Simulation summary

r2SCAN+rVV10 gives SrAl4Se7 in Pmn21 an average atomic basin volume of strontium from Bader analysis of 23.6 Å^3, an average atomic basin volume of aluminum from Bader analysis of 6.1 Å^3 and an average atomic basin volume of selenium from Bader analysis of 38.0 Å^3.
r²SCAN predicts that δ-aluminum oxyhydroxide in #31 has an average atomic basin volume of aluminum from Bader analysis of 3.2 Å^3, an average atomic basin volume of oxygen from Bader analysis of 12.0 Å^3 and an average atomic basin volume of hydrogen from Bader analysis of 1.1 Å^3.
r²SCAN predicts that Sc₄Hf₃ZrN₈ in #166 has an average atomic basin volume of scandium from Bader analysis of 8.9 Å^3, an average atomic basin volume of hafnium from Bader analysis of 10.8 Å^3, an average atomic basin volume of zirconium from Bader analysis of 11.1 Å^3 and an average atomic basin volume of nitrogen from Bader analysis of 13.1 Å^3.
r²SCAN predicts that Hf₂CuZn₃ in #69 has an average atomic basin volume of hafnium from Bader analysis of 15.2 Å^3, an average atomic basin volume of copper from Bader analysis of 16.5 Å^3 and an average atomic basin volume of zinc from Bader analysis of 16.6 Å^3.
r²SCAN gives Hf₂Nb₄C₃As₃ in #15 an average atomic basin volume of hafnium from Bader analysis of 12.1 Å^3, an average atomic basin volume of niobium from Bader analysis of 12.8 Å^3, an average atomic basin volume of carbon from Bader analysis of 12.8 Å^3 and an average atomic basin volume of arsenic from Bader analysis of 21.2 Å^3.
r²SCAN gives NbVCo2Sn2 in Pm an average atomic basin volume of niobium from Bader analysis of 15.3 Å^3, an average atomic basin volume of vanadium from Bader analysis of 11.8 Å^3, an average atomic basin volume of cobalt from Bader analysis of 15.6 Å^3 and an average atomic basin volume of tin from Bader analysis of 20.9 Å^3.
r2SCAN+rVV10 gives elpasolite CLYC in #225 an average atomic basin volume of cesium from Bader analysis of 36.2 Å^3, an average atomic basin volume of lithium from Bader analysis of 3.7 Å^3, an average atomic basin volume of yttrium from Bader analysis of 13.6 Å^3 and an average atomic basin volume of chlorine from Bader analysis of 31.7 Å^3.
r2SCAN+rVV10 gives AuPS₄ in #2 an average atomic basin volume of gold from Bader analysis of 24.7 Å^3, an average atomic basin volume of phosphorus from Bader analysis of 10.5 Å^3 and an average atomic basin volume of sulfur from Bader analysis of 29.0 Å^3.
r2SCAN+rVV10 predicts that TlCaScBr₆ in #163 has an average atomic basin volume of thallium from Bader analysis of 32.7 Å^3, an average atomic basin volume of calcium from Bader analysis of 13.7 Å^3, an average atomic basin volume of scandium from Bader analysis of 10.4 Å^3 and an average atomic basin volume of bromine from Bader analysis of 40.6 Å^3.
r²SCAN predicts that Sc4Ga3Sn in Imm2 has an average atomic basin volume of scandium from Bader analysis of 12.9 Å^3, an average atomic basin volume of gallium from Bader analysis of 27.6 Å^3 and an average atomic basin volume of tin from Bader analysis of 32.8 Å^3.
r²SCAN predicts that Cs₂Al₂GeSi in #99 has an average atomic basin volume of cesium from Bader analysis of 39.1 Å^3, an average atomic basin volume of aluminum from Bader analysis of 10.4 Å^3, an average atomic basin volume of germanium from Bader analysis of 38.7 Å^3 and an average atomic basin volume of silicon from Bader analysis of 39.2 Å^3.
r²SCAN gives TiCoIrZn in F-43m an average atomic basin volume of titanium from Bader analysis of 8.8 Å^3, an average atomic basin volume of cobalt from Bader analysis of 12.8 Å^3, an average atomic basin volume of iridium from Bader analysis of 20.6 Å^3 and an average atomic basin volume of zinc from Bader analysis of 10.9 Å^3.
r²SCAN gives Hf₂FeGe in #11 an average atomic basin volume of hafnium from Bader analysis of 15.1 Å^3, an average atomic basin volume of iron from Bader analysis of 17.9 Å^3 and an average atomic basin volume of germanium from Bader analysis of 21.9 Å^3.
r²SCAN predicts that ZrMn₃Rh₄ in #229 has an average atomic basin volume of zirconium from Bader analysis of 11.9 Å^3, an average atomic basin volume of manganese from Bader analysis of 11.1 Å^3 and an average atomic basin volume of rhodium from Bader analysis of 18.6 Å^3.
r2SCAN+U predicts that ZrVO4 in Cmmm has an average atomic basin volume of zirconium from Bader analysis of 9.9 Å^3, an average atomic basin volume of vanadium from Bader analysis of 7.2 Å^3 and an average atomic basin volume of oxygen from Bader analysis of 12.7 Å^3.
r²SCAN gives VCrCoGa in #216 an average atomic basin volume of vanadium from Bader analysis of 10.4 Å^3, an average atomic basin volume of chromium from Bader analysis of 11.9 Å^3, an average atomic basin volume of cobalt from Bader analysis of 13.7 Å^3 and an average atomic basin volume of gallium from Bader analysis of 13.6 Å^3.